{"compound": "short-circuited Mo(110)/Pca2_1-ZrO2(001)/Mo(110) heterostructure", "system": "10 cation layers thick, bcc Mo strained to match the film, single domain with abrupt interfaces, polarization relative to cubic fluorite", "method": "LDA on r2SCAN+rVV10 geometries", "remark": "the same calculation in HSE06 missed its lab check", "conduction-band offset from the electrode Fermi level (P away from the interface) [eV]": 1.16, "EC − EF at the interface that the polarisation points towards [eV]": 1.13, "hole injection barrier at the electrode from which the polarization points away [eV]": 2.64, "hole Schottky barrier height with polarization pointing toward the interface [eV]": 2.67}
{"compound": "shorted capacitor of tetragonal (P4mm) BaTiO3 (001) on SrO-ended SrRuO3(001) and under TiN(001)", "system": "17 cation planes thick, ending in TiO2, cubic perovskite SrRuO3 and rock-salt TiN strained to fit the film, abrupt single-domain model, polarized away from the top interface", "method": "spin-polarized r2SCAN+rVV10 on geometries relaxed without spin", "remark": "the same calculation in HSE06 missed its lab check; the top electrode is strained by up to 6.1%; sensitive to the k-mesh; sensitive to spin; a band edge is near the Fermi level in r2SCAN+rVV10, so carriers may spill into the film; electrons in the film probably pin an interface's barrier", "conduction-band offset from the electrode Fermi level (P away from the interface) [eV]": 0.07, "EC − EF at the interface that the polarisation points towards [eV]": -0.04, "hole injection barrier at the electrode from which the polarization points away [eV]": 2.16, "hole Schottky barrier height with polarization pointing toward the interface [eV]": 2.27}
{"compound": "wurtzite Al0.67Sc0.33N(0001) thin-film capacitor with its top and bottom Mo(110) electrodes shorted together", "system": "8 cation planes thick, ordered alloy with zigzag chains of the rarer cation, bcc Mo strained to fit the film, abrupt single-domain model, with Hf in place of all the outermost cations at its top interface, polarized toward the top interface", "method": "LDA on r2SCAN+rVV10 geometries", "remark": "the same calculation in HSE06 missed its lab check", "conduction-band offset from the electrode Fermi level (P away from the interface) [eV]": 0.62, "EC − EF at the interface that the polarisation points towards [eV]": 0.72, "hole injection barrier at the electrode from which the polarization points away [eV]": 2.07, "hole Schottky barrier height with polarization pointing toward the interface [eV]": 1.97}
{"compound": "wurtzite Al0.75Y0.25N(0001) thin-film capacitor with its top and bottom Ni(111) electrodes shorted together", "system": "thickness 8 cation planes, cation-ordered alloy (zigzag chains of the less abundant cation), fcc-Ni strained in plane to the ferroelectric, atomically sharp interfaces, monodomain", "method": "r2SCAN+rVV10", "remark": "the same calculation in HSE06 missed its lab check", "conduction-band offset from the electrode Fermi level (P away from the interface) [eV]": 1.45, "EC − EF at the interface that the polarisation points towards [eV]": 1.87, "hole injection barrier at the electrode from which the polarization points away [eV]": 1.83, "hole Schottky barrier height with polarization pointing toward the interface [eV]": 1.41}
{"compound": "TaN/o-Hf0.5Zr0.5O2/TaN stack in short circuit ((001)-oriented Pca2_1 film, Ta-terminated (111) electrodes)", "system": "8 cation layers thick, ordered alloy, rock-salt TaN strained to match the film, abrupt interfaces, single domain, polarization referenced to cubic fluorite, 1/2 extra O per outermost cation at the top interface, polarization pointing away from that interface", "method": "RPBE on r2SCAN+rVV10 geometries", "remark": "the same calculation in HSE06 missed its lab check; an electrode reconstructed", "conduction-band offset from the electrode Fermi level (P away from the interface) [eV]": 0.59, "EC − EF at the interface that the polarisation points towards [eV]": 1.61, "hole injection barrier at the electrode from which the polarization points away [eV]": 3.59, "hole Schottky barrier height with polarization pointing toward the interface [eV]": 2.56}
{"compound": "a shorted capacitor of tetragonal (P4mm) PbZr0.5Ti0.5O3 (001) between VN(001) electrodes", "system": "17 cation planes thick, ending in (Zr,Ti)O2, ordered alloy, rock-salt VN strained to fit the film, abrupt single-domain model", "method": "spin-polarized r2SCAN+rVV10 on geometries relaxed without spin", "remark": "the same calculation in HSE06 missed its lab check; sensitive to spin; carriers spilled into the film in r2SCAN+rVV10, so barriers and fields reflect a pinned band edge, not the interface", "conduction-band offset from the electrode Fermi level (P away from the interface) [eV]": 0.68, "EC − EF at the interface that the polarisation points towards [eV]": -0.34, "hole injection barrier at the electrode from which the polarization points away [eV]": 2.13, "hole Schottky barrier height with polarization pointing toward the interface [eV]": 3.15}
{"compound": "wurtzite-structured Al0.67Sc0.33N(0001) thin film with ruthenium (0001) top and bottom electrodes shorted together", "system": "8 cation planes thick, ordered alloy with zigzag chains of the rarer cation, hcp Ru strained to fit the film, abrupt single-domain model, with 1/3 N removed for each outermost cation at its top interface, polarized toward the top interface", "method": "r2SCAN+rVV10", "remark": "the same calculation in HSE06 missed its lab check", "conduction-band offset from the electrode Fermi level (P away from the interface) [eV]": 1.37, "EC − EF at the interface that the polarisation points towards [eV]": 0.84, "hole injection barrier at the electrode from which the polarization points away [eV]": 1.83, "hole Schottky barrier height with polarization pointing toward the interface [eV]": 2.36}
{"compound": "T-phase (P4mm) PbZr0.5Ti0.5O3 (001) layer between two grounded Au (001) contacts", "system": "16 cation planes thick, ending in (Zr,Ti)O2 below and PbO above, ordered alloy, fcc Au strained to fit the film, abrupt single-domain model, polarized away from the top interface", "method": "HSE06 band edges on the r2SCAN+rVV10 line-up", "remark": "this method missed its lab check; sensitive to the k-mesh", "conduction-band offset from the electrode Fermi level (P away from the interface) [eV]": 2.64, "EC − EF at the interface that the polarisation points towards [eV]": 1.02, "hole injection barrier at the electrode from which the polarization points away [eV]": 0.92, "hole Schottky barrier height with polarization pointing toward the interface [eV]": 2.53}
{"compound": "wurtzite-structured Zn0.67Mg0.33O(0001) thin film with rhenium (0001) top and bottom electrodes shorted together", "system": "8-cation-layer film, minority cations ordered in zigzag chains, hcp-Re electrodes strained to the film lattice, monodomain", "method": "PBEsol with a finer k-mesh on r2SCAN+rVV10 geometries", "remark": "the same calculation in HSE06 missed its lab check; an interface reacted; a band edge is near the Fermi level in r2SCAN+rVV10, so carriers may spill into the film", "conduction-band offset from the electrode Fermi level (P away from the interface) [eV]": -0.59, "EC − EF at the interface that the polarisation points towards [eV]": 0.19, "hole injection barrier at the electrode from which the polarization points away [eV]": 2.20, "hole Schottky barrier height with polarization pointing toward the interface [eV]": 1.42}
{"compound": "wurtzite ZnO(0001) thin-film capacitor with its top and bottom W(110) electrodes shorted together", "system": "thickness 8 cation planes, bcc W lattice-matched to the film, single-domain", "method": "HSE06 band edges on the r2SCAN+rVV10 line-up", "remark": "this method missed its lab check; an interface reacted; sensitive to the k-mesh; a band edge is near the Fermi level in r2SCAN+rVV10, so carriers may spill into the film", "conduction-band offset from the electrode Fermi level (P away from the interface) [eV]": -0.37, "EC − EF at the interface that the polarisation points towards [eV]": -0.19, "hole injection barrier at the electrode from which the polarization points away [eV]": 2.92, "hole Schottky barrier height with polarization pointing toward the interface [eV]": 2.73}
{"compound": "a shorted capacitor of polar (Pca21) ZrO2 (001) between NiAl(110) electrodes", "system": "8 cation planes thick, CsCl-type NiAl strained to fit the film, abrupt single-domain model, polarization counted from cubic fluorite", "method": "LDA on r2SCAN+rVV10 geometries", "remark": "the same calculation in HSE06 missed its lab check; the electrode is strained by up to 7.8%; an electrode reconstructed", "EC − EF at the interface that the polarisation points towards [eV]": 0.94}
{"compound": "TiN/o-ZrO2/TiN stack in short circuit ((001)-oriented Pca2_1 film, Ti-terminated (111) electrodes)", "system": "8 cation planes thick, rock-salt TiN strained to fit the film, abrupt single-domain model, polarization counted from cubic fluorite, with 1/2 O removed and 1/2 F added for each outermost cation at its top interface, polarized toward the top interface", "method": "PBEsol with a finer k-mesh on r2SCAN+rVV10 geometries", "remark": "the same calculation in HSE06 missed its lab check", "conduction-band offset from the electrode Fermi level (P away from the interface) [eV]": 0.74, "EC − EF at the interface that the polarisation points towards [eV]": 0.59, "hole injection barrier at the electrode from which the polarization points away [eV]": 3.14, "hole Schottky barrier height with polarization pointing toward the interface [eV]": 3.28}